Relaxed structures from a DFT study of the reaction OH* + AcOH → OAc* + H2O (surface group's replacement) on α-cristobalite SiO2(101) with 4.9 single silanols per nm²

They can include metastable forms, forms that only their symmetry keeps from distorting, and reference structures, such as a clean host or a free molecule. Many lattices were held, and may come from another functional. Learned potentials proposed many of the starting structures, and made any amorphous part.

A slab (2 C, 18 H, 65 O and 32 Si atoms), relaxed in r2SCAN+rVV10 with the first 40 atoms held:
117
Lattice="12.8567 0 0 -2.0524 12.6918 0 0 0 25" pbc="T T F"
H 7.08 2.814 6
H 3.353 5.987 6
H -0.375 9.16 6
H 8.755 12.333 6
H 1.73 0.184 6.474
H 10.859 3.357 6.474
H 7.132 6.53 6.474
H 3.405 9.703 6.474
O 5.86 1.102 7.332
O 2.133 4.275 7.332
O 11.262 7.448 7.332
O 7.535 10.621 7.332
Si 6.589 2.542 7.355
Si 2.862 5.715 7.355
Si -0.866 8.888 7.355
Si 8.264 12.061 7.355
Si 2.254 0.295 7.843
O 9.267 0.518 7.774
Si 11.383 3.467 7.843
O 5.539 3.691 7.774
Si 7.656 6.64 7.843
O 1.812 6.864 7.774
Si 3.929 9.813 7.843
O 10.941 10.037 7.774
O 0 2.816 7.898
O 9.129 5.989 7.898
O 5.402 9.162 7.898
O 1.675 12.335 7.898
Si 5.232 0.017 8.345
O 2.383 1.84 8.29
Si 1.505 3.19 8.345
O 11.512 5.013 8.29
Si 10.634 6.363 8.345
O 7.785 8.186 8.29
Si 6.907 9.536 8.345
O 4.058 11.358 8.29
O 7.806 2.577 8.414
O 4.078 5.75 8.414
O 0.351 8.923 8.414
O 9.481 12.096 8.414
Si 9.11 1.724 8.842
O 10.409 2.681 8.864
Si 5.377 4.89 8.854
O 6.679 5.847 8.866
Si 1.651 8.066 8.859
O 2.957 9.019 8.865
Si 10.774 11.237 8.851
O -0.773 12.187 8.867
O 5.294 0.62 9.846
O 1.532 3.828 9.825
O 10.667 7.013 9.819
O 6.9 10.165 9.835
O 8.943 1.146 10.336
O 5.181 4.291 10.343
O 10.509 10.67 10.339
O 1.457 7.516 10.368
O 0.089 2.137 11.226
O 9.158 5.362 11.191
Si 9.977 6.759 11.248
O 1.734 11.626 11.175
Si 4.587 0.336 11.269
Si 0.87 3.559 11.266
O 5.467 8.499 11.28
Si 6.256 9.912 11.29
O 3.579 1.559 11.582
O -0.153 4.76 11.609
O 8.968 7.97 11.586
O 5.25 11.125 11.665
Si 9.416 1.406 11.86
Si 5.648 4.488 11.883
Si 1.908 7.712 11.917
Si 11.028 10.849 11.861
O -0.364 10.201 11.987
O 7.134 3.902 12.125
O 10.863 0.764 12.155
O 9.55 2.973 12.217
O 3.38 7.1 12.158
Si 8.672 4.323 12.343
O 5.742 6.054 12.256
O 2.002 9.268 12.341
Si 1.147 10.642 12.337
O -1.684 12.408 12.265
Si 12.422 1.111 12.377
O 2.037 3.56 12.386
O 11.125 6.741 12.385
Si 4.933 7.444 12.402
O 7.427 9.943 12.403
O 5.696 0.303 12.466
Si 3.346 2.671 12.739
Si -0.404 5.887 12.747
O 8.304 0.687 12.78
O 4.617 3.671 12.829
O 0.855 6.895 12.839
Si 8.74 9.07 12.753
O 10.008 10.068 12.848
Si 5.067 12.295 12.76
O 1.223 11.444 13.743
O -0.188 1.807 13.832
O 8.903 5.022 13.8
O 5.173 8.074 13.88
O 3.003 1.91 14.138
H 9.81 4.974 14.138
H 3.214 0.963 14.169
H 0.722 1.764 14.163
O -0.766 5.162 14.162
H 6.096 8.098 14.172
O 8.391 8.326 14.161
H -0.403 4.281 14.313
H 8.723 7.426 14.278
H 2.004 11.215 14.302
O 5.198 11.664 14.273
O 3.346 10.714 15.127
C 4.546 10.876 15.138
H 6.388 9.953 15.703
C 5.458 10.289 16.162
H 4.957 9.476 16.682
H 5.717 11.074 16.879

A slab (2 C, 18 H, 65 O and 32 Si atoms), relaxed in r2SCAN+rVV10 with the first 40 atoms held:
117
Lattice="12.8567 0 0 -2.0524 12.6918 0 0 0 25" pbc="T T F"
H 7.08 2.814 6
H 3.353 5.987 6
H -0.375 9.16 6
H 8.755 12.333 6
H 1.73 0.184 6.474
H 10.859 3.357 6.474
H 7.132 6.53 6.474
H 3.405 9.703 6.474
O 5.86 1.102 7.332
O 2.133 4.275 7.332
O 11.262 7.448 7.332
O 7.535 10.621 7.332
Si 6.589 2.542 7.355
Si 2.862 5.715 7.355
Si -0.866 8.888 7.355
Si 8.264 12.061 7.355
Si 2.254 0.294 7.843
O 9.266 0.518 7.774
Si 11.383 3.467 7.843
O 5.539 3.691 7.774
Si 7.656 6.64 7.843
O 1.812 6.864 7.774
Si 3.929 9.813 7.843
O 10.942 10.037 7.774
O 0 2.816 7.898
O 9.129 5.989 7.898
O 5.402 9.162 7.898
O 1.675 12.335 7.898
Si 5.232 0.017 8.345
O 2.383 1.84 8.29
Si 1.505 3.19 8.345
O 11.512 5.013 8.29
Si 10.634 6.363 8.345
O 7.785 8.186 8.29
Si 6.907 9.536 8.345
O 4.058 11.358 8.29
O 7.806 2.577 8.414
O 4.078 5.75 8.414
O 0.351 8.923 8.414
O 9.48 12.096 8.414
Si 9.109 1.721 8.848
Si 10.773 11.236 8.848
O 10.41 2.677 8.866
Si 5.38 4.893 8.851
O 6.679 5.852 8.865
Si 1.651 8.065 8.857
O 2.954 9.023 8.867
O -0.772 12.185 8.87
O 5.237 0.624 9.84
O 1.555 3.824 9.831
O 10.679 7.024 9.814
O 6.908 10.182 9.827
O 5.213 4.298 10.343
O 10.497 10.653 10.326
O 8.939 1.147 10.35
O 1.472 7.493 10.358
O 0.172 2.12 11.25
O 9.226 5.349 11.198
Si 4.621 0.419 11.313
Si 0.916 3.558 11.285
Si 10.015 6.761 11.254
O 5.481 8.559 11.31
Si 6.293 9.957 11.299
O 1.813 11.691 11.415
O 3.62 1.64 11.642
O -0.128 4.744 11.624
O 8.991 7.955 11.607
O 5.306 11.186 11.674
Si 11.079 10.807 11.827
Si 9.488 1.388 11.856
Si 5.721 4.535 11.864
Si 1.958 7.684 11.895
O -0.315 10.136 11.867
O 10.941 0.738 12.082
O 7.192 3.912 12.11
O 3.434 7.069 12.118
O 9.61 2.955 12.214
O 5.841 6.108 12.2
O -1.606 12.363 12.228
Si 8.736 4.307 12.344
O 2.061 9.242 12.31
O 5.837 0.501 12.385
Si 12.496 1.062 12.362
O 2.066 3.593 12.427
O 11.179 6.755 12.376
Si 4.973 7.458 12.394
O 7.486 9.975 12.386
Si 1.147 10.577 12.396
Si -0.362 5.89 12.747
Si 5.117 12.373 12.745
O 8.444 0.649 12.848
Si 3.413 2.771 12.789
O 4.678 3.776 12.838
O 0.917 6.873 12.835
Si 8.779 9.078 12.756
O 10.076 10.04 12.842
O -0.155 1.704 13.844
O 8.962 4.987 13.809
O 5.153 8.041 13.9
O 0.968 11.112 13.904
H 9.871 4.947 14.144
H 0.723 1.593 14.233
O 3.136 2.09 14.237
O -0.741 5.199 14.175
H 6.065 8.171 14.197
O 8.406 8.366 14.172
O 4.977 11.666 14.238
H 8.765 7.485 14.331
H -0.281 4.387 14.413
H 1.65 11.627 14.36
H 3.823 1.521 14.609
O 3.064 12.469 15.105
C 3.999 11.689 15.151
H 4.14 9.662 15.708
C 4.182 10.642 16.195
H 5.178 10.731 16.634
H 3.414 10.724 16.959

A slab (2 C, 18 H, 65 O and 32 Si atoms), relaxed in r2SCAN+rVV10 with the first 40 atoms held:
117
Lattice="12.8567 0 0 -2.0524 12.6918 0 0 0 25" pbc="T T F"
H 7.08 2.814 6
H 3.353 5.987 6
H -0.375 9.16 6
H 8.755 12.333 6
H 1.73 0.184 6.474
H 10.859 3.357 6.474
H 7.132 6.53 6.474
H 3.405 9.703 6.474
O 5.86 1.102 7.332
O 2.133 4.275 7.332
O 11.262 7.448 7.332
O 7.535 10.621 7.332
Si 6.589 2.542 7.355
Si 2.862 5.715 7.355
Si -0.866 8.888 7.355
Si 8.264 12.061 7.355
Si 2.254 0.294 7.843
O 9.266 0.518 7.774
Si 11.383 3.467 7.843
O 5.539 3.691 7.774
Si 7.656 6.64 7.843
O 1.812 6.864 7.774
Si 3.929 9.813 7.843
O 10.942 10.037 7.774
O 0 2.816 7.898
O 9.129 5.989 7.898
O 5.402 9.162 7.898
O 1.675 12.335 7.898
Si 5.232 0.017 8.345
O 2.383 1.84 8.29
Si 1.505 3.19 8.345
O 11.512 5.013 8.29
Si 10.634 6.363 8.345
O 7.785 8.186 8.29
Si 6.907 9.536 8.345
O 4.058 11.358 8.29
O 7.806 2.577 8.414
O 4.078 5.75 8.414
O 0.351 8.923 8.414
O 9.48 12.096 8.414
Si 9.11 1.722 8.849
Si 10.773 11.236 8.849
O 10.41 2.677 8.866
Si 5.38 4.893 8.851
O 6.68 5.851 8.864
Si 1.65 8.065 8.858
O 2.953 9.022 8.866
O -0.772 12.184 8.87
O 5.233 0.622 9.84
O 1.556 3.825 9.829
O 10.683 7.023 9.813
O 6.905 10.179 9.829
O 5.211 4.3 10.344
O 10.495 10.658 10.328
O 8.943 1.155 10.355
O 1.467 7.493 10.359
O 0.177 2.11 11.239
O 9.225 5.342 11.186
Si 10.014 6.755 11.248
Si 4.619 0.416 11.314
Si 0.914 3.551 11.281
O 5.472 8.556 11.308
Si 6.289 9.951 11.301
O 1.816 11.685 11.422
O 3.615 1.634 11.644
O -0.138 4.731 11.618
O 8.987 7.947 11.595
O 5.307 11.181 11.684
Si 11.071 10.806 11.833
Si 9.485 1.394 11.865
Si 5.715 4.536 11.867
Si 1.947 7.678 11.899
O -0.321 10.138 11.873
O 10.94 0.75 12.096
O 7.187 3.918 12.114
O 3.424 7.064 12.121
O 9.602 2.959 12.232
O 5.832 6.108 12.205
O -1.618 12.36 12.245
Si 8.731 4.315 12.343
O 2.048 9.233 12.321
O 5.839 0.505 12.379
Si 12.498 1.066 12.365
O 2.062 3.59 12.424
O 11.173 6.746 12.375
Si 4.962 7.458 12.395
O 7.481 9.959 12.39
Si 1.142 10.574 12.403
Si -0.371 5.875 12.744
Si 5.113 12.374 12.749
Si 3.408 2.767 12.789
O 4.674 3.772 12.838
O 0.907 6.859 12.834
Si 8.776 9.062 12.753
O 10.068 10.031 12.841
O 8.441 0.648 12.852
O -0.14 1.731 13.837
O 8.957 5.018 13.799
O 5.139 8.045 13.899
O 0.965 11.111 13.91
H 9.867 4.979 14.133
H 0.743 1.628 14.218
O 3.126 2.089 14.237
O -0.749 5.172 14.166
H 6.049 8.177 14.199
O 8.417 8.331 14.162
O 4.957 11.677 14.246
H 8.722 7.421 14.274
H -0.342 4.319 14.358
H 1.635 11.65 14.356
H 3.811 1.519 14.612
C 3.964 11.715 15.143
O 3.047 12.516 15.089
H 4.031 9.68 15.681
C 4.103 10.653 16.178
H 5.098 10.702 16.627
H 3.33 10.755 16.936
